crystal; symmetry; system; functional; remark; specific surface energy [J/m^2]
(100) Ba1 O6 Pb1 Ti2 surface; #107; -; r2SCAN meta-GGA; -; 1.14
UO2(SO4); P21/c; (100) surface; r2SCAN+rVV10; -; 0.53
(001) Ba3 K1 N8 Ta3 Zn1 surface; #14; -; r2SCAN meta-GGA; perhaps lowered by a distortion; 1.08
(302) Ba1 S4 Y2 surface; #62; -; r2SCAN+rVV10; -; 0.94